Calculated properties

InSc2YN4 in I4/mmm; r2SCAN+D3(BJ) (remark: doubtful); direction-averaged optical dielectric constant 8.752; long-wavelength index of refraction (isotropic average) 2.958
Ti8C5 in R-3m, at a pressure of 8 GPa; GGA-PBEsol; calculated E_gap 0.00 eV
InGaAl2Sb4 in Pmm2, at 2 GPa; GGA-PBEsol; a-axis length 4.362 Å; cell length b 8.742 Å; lattice parameter c 6.139 Å; ρ_calc 5.146 g/cm3; mean nearest-neighbour distance 2.644 Å; shortest Sb–neighbor distance in the first coordination shell 2.613 Å
Mo2W2S7Se in Pm, ε = -3% along [010], all other strain components zero; PBE+D3(BJ); hole conductivity effective mass (directional harmonic mean) 0.769 m_0; energy relative to the unstrained structure 13.08 meV/atom; tension-positive uniaxial stress -8.005 GPa